| Compound | Case | Method | Remark | E_seg at the most stable site (reference: most stable site in bulk Ru, negative = bound) [eV] |
|---|---|---|---|---|
| H guest atoms at the symmetric (10-13)[1-210] tilt boundary of hcp Ru | number of solute atoms per unit GB area = 1.5 nm⁻² | GGA-PBEsol | the same calculation in r2SCAN missed its lab check | -0.26 |